Computed values

| Crystal | Case | Method | Remark | Adsorption energy ΔE_ads of the unreacted species (more negative = more strongly bound) [eV] | Reaction energy ΔEr (product relative to isolated reactants) [eV] |
|---|---|---|---|---|---|
| bare a-InGaZnO4 | etch step Cl2(g) → Cl (on 1 O) + Cl (on 1 Zn) (Cl2 breaking its Cl-Cl bond), 1.16 nm² cell | RPBE//r2SCAN+rVV10 | not checked against measurements; one patch of a glass that a learned potential made | 0.05 | -0.36 |